First-principles data

Formula & Symmetry & Functional & E_f [eV/atom] \\
\hline
Tl3BiSe4 & I4/mmm & r2SCAN & -0.37 \\